Simulation summary

compound & functional & reaction barrier measured from the adsorbed reactant [eV] \\
\hline
surface dissociation step CH$_2$CH* + * → C$_2$H$_2$* + H* on Al/Sc-terminated Al$_3$Sc(111) & RPBE//rev-vdW-DF2 & 0.46 \\